First-principles data

Q: What does r2SCAN+rVV10 give for the reaction W-O + H2 → W-H + H-O of one molecule with one W-O bond in amorphous WO3 (at one 2.02 Å bond picked as typical, with the attacked W bonded to 5 O, and the leaving O to 2 W at an angle of 170° to the bond) (remark: a learned potential made the glass; its cells are open ones, with large voids)?
A: The zero-point energy correction to the pre-reaction complex energy (relative to the free gas and the empty glass) is 0.04 eV.

Task: estimate the r2SCAN+rVV10 result for the reaction Se-Se + HCl → Se-Cl + H-Se of one molecule with one Se-Se bond in amorphous GeSe2 (at one 2.35 Å bond picked as typical, with the attacked Se bonded to 1 Se and 1 Ge, and the leaving Se to 1 Se and 1 Ge at an angle of 99° to the bond) (remark: a learned potential made the glass).
Answer: zero-point energy correction to the pre-reaction complex energy (relative to the free gas and the empty glass) 0.03 eV and ZPVE contribution to the reaction energy ΔEr (w.r.t. the gas-phase reactant and guest-free glass) 0.02 eV

Q: What does r2SCAN+rVV10 give for the reaction Si-O + HCl → Si-Cl + H-O of one molecule with one Si-O bond in amorphous SiOₓ with x = 1.5 (modelled as Si44O66) (at one 1.63 Å bond picked for a low product, with the attacked Si bonded to 4 O, and the leaving O to 2 Si at an angle of 153° to the bond) (remark: the glass is a bond-switching model)?
A: The zero-point energy correction to the pre-reaction complex energy (relative to the free gas and the empty glass) is 0.06 eV, the ZPE correction to the barrier measured from the separated reactants (free gas and empty glass) is 0.09 eV and the ZPVE contribution to the reaction energy ΔEr (w.r.t. the gas-phase reactant and guest-free glass) is 0.15 eV.

Task: estimate the r2SCAN+rVV10 result for the reaction Ge-Se + H2 → Ge-H + H-Se of one molecule with one Ge-Se bond in amorphous GeSe (at one 2.48 Å bond picked for a low transition state, with the attacked Ge bonded to 2 Se and 2 Ge, and the leaving Se to 2 Ge at an angle of 86° to the bond) (remark: a learned potential made the glass).
Answer: zero-point energy correction to the pre-reaction complex energy (relative to the free gas and the empty glass) 0.09 eV and ZPE correction to the barrier measured from the separated reactants (free gas and empty glass) 0.08 eV

Q: What does r2SCAN+rVV10 give for the reaction Ge-O + HCl → Ge-Cl + H-O of one molecule with one Ge-O bond in GeO2 glass (at one 1.75 Å bond picked for a low transition state, with the attacked Ge bonded to 4 O, and the leaving O to 2 Ge at an angle of 119° to the bond) (remark: a learned potential made the glass)?
A: The zero-point energy correction to the pre-reaction complex energy (relative to the free gas and the empty glass) is 0.05 eV and the ZPVE contribution to the reaction energy ΔEr (w.r.t. the gas-phase reactant and guest-free glass) is 0.14 eV.

Q: What does r2SCAN+rVV10 give for the reaction Si-O + H2S → Si-SH + H-O of one molecule with one Si-O bond in organosilica glass (SiCOH) with equimolar CH3 and Si (model composition Si22C22O33H66) (at one 1.64 Å bond picked for a low transition state, with the attacked Si bonded to 3 O and 1 C, and the leaving O to 2 Si at an angle of 127° to the bond) (remark: the glass is a bond-switching model)?
A: The zero-point energy correction to the pre-reaction complex energy (relative to the free gas and the empty glass) is 0.04 eV and the ZPVE contribution to the reaction energy ΔEr (w.r.t. the gas-phase reactant and guest-free glass) is 0.13 eV.

Q: What does r2SCAN+rVV10 give for the reaction Ti-O + CH3OH → Ti-OCH3 + H-O of one molecule with one Ti-O bond in TiO2 glass (at one 1.96 Å bond picked as typical, with the attacked Ti bonded to 6 O, and the leaving O to 3 Ti at angles of 99° and 102° to the bond) (remark: a learned potential made the glass; other bonds change too)?
A: The zero-point energy correction to the pre-reaction complex energy (relative to the free gas and the empty glass) is 0.12 eV.

Task: estimate the r2SCAN+rVV10 result for the reaction Mg-O + NH3 → Mg-NH2 + H-O of one molecule with one Mg-O bond in MgSiO3 glass (at one 2.09 Å bond picked as typical, with the attacked Mg bonded to 5 O, and the leaving O to 1 Si and 3 Mg at angles of 91°, 95° and 104° to the bond) (remark: a learned potential made the glass; other bonds change too).
Answer: zero-point energy correction to the pre-reaction complex energy (relative to the free gas and the empty glass) 0.17 eV and ZPVE contribution to the reaction energy ΔEr (w.r.t. the gas-phase reactant and guest-free glass) 0.12 eV

Q: What does r2SCAN+rVV10 give for the reaction Si-CH3 + HBr → Si-Br + CH4 of one molecule with one Si-CH3 bond in Si30C10O55H30 supercell representing OSG (SiCOH) with 1 terminal methyl per 3 Si (at one 1.83 Å bond picked for a low transition state, with the attacked Si bonded to 3 O and 1 C, and the leaving C to 3 H and 1 Si at angles of 110°, 110° and 112° to the bond) (remark: the glass is a bond-switching model)?
A: The zero-point energy correction to the pre-reaction complex energy (relative to the free gas and the empty glass) is 0.05 eV, the ZPE correction to the barrier measured from the separated reactants (free gas and empty glass) is 0.07 eV and the zero-point contribution to the reaction energy (referenced to the isolated molecule and the empty glass, by-product in the gas phase) is 0.08 eV.

Task: estimate the r2SCAN+rVV10 result for the reaction Si-O + H2S → Si-SH + H-O of one molecule with one Si-O bond in fluorinated silica glass (SiOF) at 7 at.% F (simulated as Si36F8O68) (at one 1.63 Å bond picked for a low transition state, with the attacked Si bonded to 4 O, and the leaving O to 2 Si at an angle of 132° to the bond) (remark: the glass is a bond-switching model).
Answer: zero-point energy correction to the pre-reaction complex energy (relative to the free gas and the empty glass) 0.05 eV and ZPVE contribution to the reaction energy ΔEr (w.r.t. the gas-phase reactant and guest-free glass) 0.15 eV